amorphous In-Ga-Zn oxide (In:Ga:Zn = 5:1:6), metal with a share of the trapped electrons at an O vacancy (charge 0) by HSE06 on r2SCAN geometries (remark: such values missed their lab check, which had only other elements; a learned potential made the glass; some sites may ionize in a larger cell; some sites include a lasting rearrangement of the glass) -> mean magnitude of the ¹¹⁵In quadrupolar coupling constant C_Q over 15 sites where that atom is In 260 MHz, smallest ¹¹⁵In NMR quadrupolar coupling magnitude C_Q among 15 sites where the atom in question is indium 86 MHz, unsigned quadrupolar coupling C_Q of the ¹¹⁵In nucleus, greatest value among 15 sites where the species is In 374 MHz, 1σ spread in the magnitude of C_Q(¹¹⁵In) across 15 In sites 78 MHz, average absolute ¹¹⁵In quadrupole coupling constant C_Q for the 8 sites where In is bonded to 3 O 264 MHz, average absolute ¹¹⁵In quadrupole coupling constant C_Q for the 6 sites where In is bonded to 4 O 252 MHz
MgO (Fm-3m), C on Mg's site, charge -2, 2 unpaired electrons, C relaxed off the site, like an interstitial beside a vacancy by r2SCAN -> smallest eigenvalue of the on-site force-constant matrix of C 7.6 eV/Å², intermediate principal value of the onsite force-constant tensor Φii of the carbon atom 9.9 eV/Å², C self-force constant along the stiffest principal axis 38.5 eV/Å²
gaseous Ru(EtCp)Et, name: ethyl(ethylcyclopentadienyl)ruthenium by ωB97M-V//ωB97X-D3(BJ) -> Ru(4d) character of the hole left by vertical ionisation 72 %, C(2p) character of the hole left by vertical ionisation 24 %, r_rms of the orbital vacated on vertical ionisation 1.5 angstrom
(0001)-oriented alpha-quartz SiO2 substrate with 9.7 geminal surface hydroxyls per nm², ordered monolayer of the aminosilane C14H16F17NSi (O-H* + R-SiMe2(NMe2) → O-SiMe2R* + HNMe2, R = 1H,1H,2H,2H-perfluorodecyl), Γ = 3.25 molecules nm⁻², 2/cell by rev-vdW-DF2 (remark: not checked against measurements) -> monolayer formation energy per molecule from the uncoated substrate and the vapor (negative values favorable) -0.11 eV, SAM formation energy per area vs the unfunctionalized surface and gas-phase precursor (favorable when negative) -0.4 eV/nm²
low-density amorphous structure of InGaZnO4 at 5.24 grams per cubic centimetre, H atom (neighbours Zn at 1.81 Å (which has 3 O), In at 1.97 Å (4 O); nearest O at 2.79 and 2.97 Å) at an O vacancy holding one H (charge +1; as H on metal; the missing O was bonded to 1 In, 1 Ga and 1 Zn; nearest metals Zn at 1.9 Å, In at 2.2 Å, Zn at 2.7 Å, Ga at 2.9 Å and In at 3.2 Å) by HSE06 on r2SCAN geometries (remark: such values missed their lab check, which had only other elements; a learned potential made the glass) -> nuclear quadrupole coupling constant C_Q of ²H 0.056 MHz, EFG asymmetry parameter η 0.07
diamond cubic elemental silicon, sulfur–vacancy pair (S_{Si}–V_{Si}), charge +1, spin 1/2, about Cs symmetry, nucleus: Si with 4 Si at 2.35 to 2.36 Å, 5.89 Å from the atom with the most spin by DD-PBE0 on HSE06 geometries (remark: the isotropic part lacks core polarization) -> isotropic HFCC of ²⁹Si -11.6 MHz, anisotropic ²⁹Si hyperfine constant b (A∥ = a + 2b) -1.80 MHz
HfO2(-111) (monoclinic, fluorinated, F coverage 18.3 nm⁻²), intact adsorbed Mo(CO)6, surface coverage 0.76 nm⁻² by r2SCAN on r2SCAN+rVV10 geometries (remark: the surface is metastable, as it has a lower form; a bond of the surface opens) -> change in vacuum level on adsorption (after minus before) -0.54 eV
the reaction MoOBr4* → MoBr4* + O* on Si-terminated tetragonal MoSi2(112) by rev-vdW-DF2 (remark: this method missed its lab check; a lower path, on which other bonds change too, may exist; only an estimate, as no saddle converged) -> apparent activation energy relative to the gas-phase reactant -3.12 eV
RuSi (Pm-3m), in tension along [100], other stresses relaxed by r2SCAN (remark: past the first instability in r2SCAN) -> effective elastic modulus of the slowest sound wave at tensile strain ε = 8.8% 33.7 GPa, effective elastic modulus of the slowest sound wave at tensile strain ε = 10% 21.7 GPa
dissociative ionization of gaseous Mo(C4H6)(CO) by electron impact to give Mo(C4H6) + CO⁺ + 2 e⁻, ligand: butadiene by PBE0-D3(BJ)//ωB97X-D3(BJ) (remark: not checked against measurements; a ground state's spin is unsure) -> 0 K thermochemical threshold energy 16.22 eV
isolated V⁰–Re⁰ atom pair, lowest electronic state found, relative to the separated-atom limit by scalar-relativistic MP2 (remark: not checked against measurements) -> energy relative to the separated atoms at R = 0.8 Å 366.5 eV, energy relative to the separated atoms at R = 0.9 Å 207.5 eV
an isolated pair of neutral Cl and Sn atoms, lowest electronic state found, relative to the separate atoms by scalar-relativistic MP2 (remark: not checked against measurements; less sure, as one determinant describes the pair poorly) -> energy relative to the separated atoms at R = 0.5 Å 1547.1 eV
MnI(CO)4⁻(g) → Mn(CO)4⁻(g) + I(g) by ωB97M-V//ωB97X-D3(BJ) (remark: not checked against measurements; far from the other functionals; the double hybrid and the other functionals disagree) -> ΔE of dissociation at 0 K 3.22 eV
amorphous Al2O3 surface with an OH density of 7.2 nm⁻², reaction O-H* + HfCp2Cl2 → O-Hf(C5H5)2Cl* + HCl (HfCp2Cl2 = dichlorobis(cyclopentadienyl)hafnium), 1.11 nm² supercell by ωB97M-V//r2SCAN+rVV10 (remark: not checked against measurements; one patch of a glass that a learned potential made; the slab has a lower form) -> energy of the adsorbed products relative to the separated reactants -0.94 eV, ΔEr for non-interacting reactants going to non-interacting products -0.65 eV, desorption energy of the gaseous by-product 0.29 eV
gas-phase abstraction Ru(C2H5)Cp(CO)2 + NH2 → Ru(CH3CH)Cp(CO)2 + NH3 by ωB97M-V//ωB97X-D3(BJ) -> transmission coefficient κ (Eckart tunneling, highest TS, 100 °C) 2.8, transmission coefficient κ (Eckart tunneling, highest TS, 200 °C) 2, transmission coefficient κ (Eckart tunneling, highest TS, 300 °C) 1.6, transmission coefficient κ (Eckart tunneling, highest TS, 400 °C) 1.4
orthorhombic TiSi2 (titanium disilicide) (Fddd, #70), C54 structure, axes b < a < c, in compression along [010], other stresses relaxed by r2SCAN -> interatomic distance of the Si-Si neighbours stretched most by the load at 0% strain in compression 2.678 angstrom, interatomic distance of the Si-Si neighbours stretched most by the load at 0.8% strain in compression 2.677 angstrom, interatomic distance of the Si-Si neighbours stretched most by the load at 2% strain in compression 2.675 angstrom, interatomic distance of the Si-Si neighbours stretched most by the load at 4% strain in compression 2.677 angstrom, interatomic distance of the Si-Si neighbours stretched most by the load at 6% strain in compression 2.685 angstrom, interatomic distance of the Si-Si neighbours stretched most by the load at 8% strain in compression 2.706 angstrom
non-crystalline SiO2 with 1 mol of OH per 6 mol of Si (simulation cell Si36O75H6), reaction Si-OH + HF → Si-F + H2O of one molecule with one Si-OH bond, lowest identified by screening such bonds by r2SCAN on r2SCAN+rVV10 geometries (remark: the same calculation in r2SCAN+rVV10 missed its lab check on reaction energies; the glass is a bond-switching model) -> ΔEr (free gas + empty glass → reacted glass + free gaseous byproduct, < 0 if favorable) -0.43 eV
gas-phase dissociation InCl2(OSiMe3)⁺ → InCl(OSiMe3)⁺ + Cl by ωB97M-V//ωB97X-D3(BJ) (remark: not checked against measurements) -> ΔE of dissociation at 0 K 2.10 eV
conversion of adsorbed MoF6 and adsorbed boron into adsorbed MoF5 and adsorbed BF on Mo(111) by harmonic transition-state theory on RPBE//rev-vdW-DF2 (remark: the path may rise further; only an estimate, as no saddle converged) -> common logarithm of the rate constant of the forward reaction in s⁻¹ per site, at 200 °C and unit coverages 4.4, common logarithm of the rate constant of the forward reaction in s⁻¹ per site, at 300 °C and unit coverages 5.5, common logarithm of the rate constant of the forward reaction in s⁻¹ per site, at 400 °C and unit coverages 6.3, log10 of the reverse reaction rate per site in s⁻¹ at unit coverages and 300 °C -5.1
CH2C(C)C* dissociation to CHC(C)C* + H* at the (10-15) surface of ruthenium by harmonic transition-state theory on r2SCAN+rVV10//rev-vdW-DF2 (remark: the same calculation in rev-vdW-DF2 missed its lab check on barriers) -> decadic logarithm of the forward rate coefficient in s⁻¹ at 200 °C 3.1, decadic logarithm of the forward rate coefficient in s⁻¹ at 300 °C 4.9, decadic logarithm of the forward rate coefficient in s⁻¹ at 400 °C 6.1, log10 of the reverse reaction rate per site in s⁻¹ at unit coverages and 300 °C 8.6
clean (110) surface of tungsten, surface W atom (bonded to H and 10 W; level with the adsorbate-free surface's top heavy atom; one of 2 alike) beside reacted SiH(NMe2)3 (split into C6H18N3Si (on W) and H (on W)), surface coverage 0.88 nm⁻² by r2SCAN+rVV10 (remark: other products may be lower) -> W-H bond distance 2.09 angstrom, minimum bond distance r_min(W–W) 2.67 angstrom, length of the longest tungsten–tungsten bond 3.17 angstrom
polar orthorhombic (Pca21) HfO2 with La on 6.25% of the cation sites, Al on 6.25% of the cation sites and compensating vacancies on 3.12% of the O sites, stress-free, one quasi-random Hf28La2Al2O62 cell by LDA (remark: not checked against measurements; the polar phase is strongly distorted) -> bulk modulus (Voigt–Reuss–Hill average) 205 GPa, G_VRH 82 GPa
reaction Sb(CF3)Cl2(g) → Sb(CF3)Cl(g) + Cl(g) by PBE0-D3(BJ)//ωB97X-D3(BJ) (remark: not checked against measurements) -> 0 K bond dissociation energy 3.34 eV
the gas-phase dissociative ionization e⁻ + Re(OH)4 → Re(OH)3⁺ + OH + 2 e⁻ by PBE0-D3(BJ)//ωB97X-D3(BJ) (remark: not checked against measurements; a ground state's spin is unsure) -> 0 K thermochemical threshold energy 10.68 eV